Compound, Case, Method, Remark, Result
O_i in the Mo(110)/a-Al2O3/Mo(110) stack with 6.2 excess O per nm², "1.4 Å from the electrode's outer plane at interface 1, 8.9×10¹³ per cm²", HSE06, one site in one model; the defect moves or rebonds away from this site; only its sign was checked against measurements, change in the barrier to electrons at the gate electrode (positive when the effective work function goes up) 0.30 eV
gas-phase reaction GeH3(OH) → GeH2(OH) + H, -, a collision-limit estimate on CCSD(T)//PBE0-D3(BJ), not checked against measurements, "log10 k_∞ (s⁻¹), upper bound, 200 °C -22.0; log10 k_∞ (s⁻¹), upper bound, 300 °C -15.2; log10 k_∞ (s⁻¹), upper bound, 400 °C -10.4"
Mg_Ga + H near the interface of amorphous HfO2 on amorphous InGa3Zn2O8, 2.9 Å into the amorphous InGa3Zn2O8 from interface 1, HSE06, one site in one model; this method missed its lab check, (+2/0) charge transition level above the VBM of amorphous InGa3Zn2O8 1.22 eV
"aqueous conversion of [InF(H2O)5]²⁺ (octahedral, singlet) to [InF(H2O)6]²⁺ (pentagonal bipyramidal, singlet)", balanced by liquid water, r2SCAN-D4/SMD//B3LYP-D4 with no outer waters, not checked against measurements, standard Gibbs energy change at 25 °C 16.4 kJ mol⁻¹
amorphous In-Zn-O with In:Zn = 1:1, "O atom (neighbours Zn at 1.93 Å (which has 4 O), Zn at 1.94 Å (4 O), Zn at 1.97 Å (4 O)), defect-free, quenched sample 1, 1 eV broadening, energy scale calibrated to ZnO's measured peak", r2SCAN with a full core hole, such values missed their lab check; a learned potential made the glass, "oxygen K-edge XAS onset (0.25 Mb cross-section threshold) 531.58 eV; O K-edge XAS centroid (528–548 eV) 538.45 eV; X-ray absorption peak energy E_p (O K edge, 1st of 2 peaks) 533.2 eV; energy of the 2nd of 2 peaks in the O K-edge XANES 542.2 eV"
SiCl2F2* dissociation to SiClF2* + Cl* on the NiSi(111) surface exposing both Ni and Si, -, optB88-vdW//rev-vdW-DF2, not checked against measurements, ΔE of reaction with adsorbates at infinite separation -1.36 eV
gaseous RuCl(OH), name: chloro(hydroxo)ruthenium, binary-encounter-Bethe (BEB) theory on Hartree-Fock orbitals with an ωB97M-V threshold, not checked against measurements; Hartree-Fock's electronic state may differ from DFT's, total electron ionization (EI) cross-section maximum 9.48 Å²; electron energy at the ionization cross section maximum 80 eV
aqueous species CaF(H2O)7⁺, "dodecahedral, singlet", ωB97M-V/SMD//B3LYP-D4 with no outer waters, -, Wiberg bond order of the Ca–F bond 0.04; min. Ca–O(aqua) Wiberg bond order (WBO) 0.04; highest WBI among the Ca–H2O bonds 0.06
Hf(NH3)Cl2* dissociation to Hf(NH2)Cl2* + H* on the HfN(100) surface exposing both Hf and N, -, rev-vdW-DF2, "the program warned about an electronic state; the barrier may be too low, as DFT didn't follow the whole path", d(N–H) at the transition state for the bond being cleaved 1.38 angstrom; magnitude of the TS imaginary frequency with the slab atoms held fixed 1286 cm^-1; Bader charge on the adsorbate in the transition state (net) -0.42 e; ZPE correction to the forward barrier -0.17 eV
reaction Ru(PhEt)(chd)* + O* → Ru(cyclo[C(CHCH3)CHCHCHCHCH])(chd)* + OH* on Ru(0001) precovered with 7.5 O per nm², "1.59 nm² cell, PhEt: ethylbenzene, chd: 1,3-cyclohexadiene", optB88-vdW//rev-vdW-DF2, the same calculation in rev-vdW-DF2 missed its lab check on clean surfaces' barriers; the clean surface's cell may differ in width, "transition-state energy relative to that on the clean surface, both referenced to the gas phase 0.92 eV"
a-In–Ga–Zn–O with cation ratio In:Ga:Zn = 1:1:4, "O atom (bonded to 2 In and 1 Zn; 3.00 Å from the defect) at an O vacancy (charge +2; the missing O was bonded to 1 In and 3 Zn; nearest metals In at 2.0 Å, Zn at 2.4 Å, Zn at 2.4 Å, Zn at 2.5 Å and Zn at 3.1 Å)", HSE06 on r2SCAN geometries, such values missed their lab check; a learned potential made the glass, ¹⁷O quadrupole coupling constant (C_Q) 6.46 MHz
polar orthorhombic (Pca21) HfO2 with Sr on 3.12% of the cation sites and compensating vacancies on 1.56% of the O sites, "(111) film at -1% biaxial strain, one quasi-random Hf31SrO63 cell, uniform polarization reversal through the tetragonal structure", r2SCAN+rVV10, not checked against measurements; the tetragonal structure is distorted, "transition-state energy for polarization switching, relative to the initial polar state 69.9 meV per formula unit; relative energy of the reversed state (initial state = 0, dopants not redistributed) 36.7 meV per formula unit; half the switched polarization along c 51.2 μC/cm²; P_s (⊥ film plane) 30.2 μC/cm²"